At the PBEsol level, HfZrSiGeO<sub>8</sub> [#82] shows a hole effective mass m<sub>h</sub>* harmonically averaged over directions of 1.481 m_0. At the AM05 level, HfZrSiN<sub>4</sub> [#24] shows a hole effective mass m<sub>h</sub>* harmonically averaged over directions of 0.992 m_0. According to PBE+D3(BJ), a two-dimensional crystal of orthorhombic bismuth sulfide (1 layer) has a hole effective mass m<sub>h</sub>* harmonically averaged over directions of 0.620 m_0. According to PBE, BaSr<sub>2</sub>Zr<sub>3</sub>O<sub>9</sub> [#164] (remark: doubtful) has a hole effective mass m<sub>h</sub>* harmonically averaged over directions of 1.270 m_0. According to PBE, Na<sub>2</sub>TaNbO<sub>6</sub> [#225] (remark: doubtful) has a hole effective mass m<sub>h</sub>* harmonically averaged over directions of 1.655 m_0. According to PBEsol, V<sub>4</sub>MoWO<sub>16</sub> [#5] (remark: doubtful: it relaxed to a cell whose proportions differ from the given one's by over 8%) has a hole effective mass m<sub>h</sub>* harmonically averaged over directions of 2.006 m_0 and a mixing enthalpy with respect to Cmm2 V<sub>2</sub>WO<sub>8</sub> and Cmm2 V<sub>2</sub>MoO<sub>8</sub> of 1.356 meV atom⁻¹. According to PBEsol, ScZnInO<sub>4</sub> [#160] has a hole effective mass m<sub>h</sub>* harmonically averaged over directions of 1.906 m_0, a Voigt–Reuss–Hill shear modulus of 52.83 GPa, an isotropic Young's modulus in the Voigt–Reuss–Hill (VRH) scheme of 142.4 GPa, a c<sub>11</sub> of 248.4 GPa and a c<sub>12</sub> of 155.5 GPa. At the PBEsol level, In<sub>2</sub>Al<sub>3</sub>As<sub>4</sub>Sb [#160] (remark: doubtful: the gap is so narrow that the bands may be inverted) shows a hole effective mass m<sub>h</sub>* harmonically averaged over directions of 0.131 m_0. According to LDA, a two-dimensional crystal of BiTeCl (bismuth tellurochloride) [#186] (1 layer) (remark: doubtful) has a hole effective mass m<sub>h</sub>* harmonically averaged over directions of 0.462 m_0. At the mBJ level, Sc<sub>2</sub>Zn<sub>2</sub>AlInO<sub>8</sub> [#8] (remark: doubtful) shows a hole effective mass m<sub>h</sub>* harmonically averaged over directions of 1.803 m_0. According to LDA, a two-dimensional crystal of Sn<sub>2</sub>SeS<sub>3</sub> [#164] (3 layers) (remark: doubtful) has a hole effective mass m<sub>h</sub>* harmonically averaged over directions of 0.552 m_0. According to GLLB-SC, SnSi<sub>5</sub>C<sub>6</sub> [#157] has a hole effective mass m<sub>h</sub>* harmonically averaged over directions of 0.639 m_0.